Calculated properties

SnSb4O12 (space group I4/mmm) was studied in DFT (r2SCAN), where its Vzz at the Sn nucleus equals -1.03 ×10²¹ V/m², its EFG asymmetry parameter η at the Sn site equals 0.00, its Vzz at the Sb nucleus equals -12.8 ×10²¹ V/m², its EFG asymmetry parameter η at the Sb site equals 0.57, its abs(CQ) for Sb equals 167 MHz and its highest Sb NQR frequency equals 47.6 MHz. Within r2SCAN+U, CsCuFeF6 (space group P1) is found to have a distance to the convex hull of 0.0 meV atom⁻¹ and a density of 4.32 g cm⁻³.